First-principles data

At the r2SCAN level, TiCu2P2 [P63/mmc] shows a first-neighbor distance r(Cu–P) of 2.26 angstrom and a first-neighbor distance r(Ti–P) of 2.59 angstrom. At the r2SCAN level, Ni2B [I4/mcm] shows a second-order elastic constant C11 of 449 GPa, a second-order elastic constant C12 of 230 GPa, a second-order elastic constant C13 of 186 GPa, a second-order elastic constant C33 of 404 GPa, a second-order elastic constant C44 of 97.4 GPa and a second-order elastic constant C66 of 148 GPa.